Calculated properties

formula & symmetry & system & theory & closest copper–selenium distance, charge state 0 [angstrom] & Cu off-site displacement, q = 0 [angstrom] & closest copper–selenium distance, charge state -1 [angstrom] & Cu off-site displacement, q = -1 [angstrom] \\
\hline
ordered Mg$_{0.25}$Zn$_{0.75}$Se & P$\bar{4}$3m, cubic & Cu replacing Zn (CuZn), an ordered alloy & DD-RSH-CAM & 2.47 & 0.00 & 2.46 & 0.01 \\